Computed values

Calculations on orthorhombic TaPd$_{3}$Si$_{5}$ (space group #44) (lattice parameters set to TaNi$_{3}$Si$_{5}$ values) with DFT-r2SCAN yield a calculated band gap of 0.00 eV.
Calculations on tetragonal Pd$_{4}$Si (space group #129) with MACE-MPA-0 (machine-learned potential) yield an average volume per atom of 15.5 Å3/atom.
Calculations on tetragonal RhPdIn$_{2}$ (space group #123) (initial symmetry P4/mmm, configuration 1) with DFT-PBEsol yield an average volume per atom of 16.7 Å3/atom.
With optB88-vdW, we obtain for tetragonal ScPt$_{6}$Ga (space group #123) (remark: doubtful: it includes the strain energy of another functional's geometry) a formation energy per atom of -0.75 eV/atom.
Calculations on tetragonal TiRh$_{4}$Zn$_{2}$Ge (space group #123) (+2% (001) biaxial strain) with DFT-r2SCAN yield a lattice constant a of 4.294 Å, a c-axis lattice parameter of 5.981 Å, a crystal density of 9.982 g/cm3, a mean nearest-neighbour (NN) spacing of 2.606 Å, a shortest Ti–neighbor distance in the first coordination shell of 2.638 Å and a maximum first-shell bond length around titanium of 2.638 Å.
Calculations on monoclinic HfSnPt$_{2}$Se$_{8}$ (space group #10) with DFT-HSE06 yield a calculated direct gap E$_{g}$,dir of 1.389 eV.
Calculations on orthorhombic NiPdIn$_{2}$ (space group #25) (-0.5% (001) biaxial strain) with DFT-HSE06 yield a calculated band gap of 0.00 eV.
Calculations on Co3Au3Sn2 (space group Pm) (-2% uniaxial strain along [010]) with DFT-PBEsol yield a maximum first-shell bond length around cobalt of 3.457 Å and a mean lateral strain ε$_{lat}$ of 1.142 %.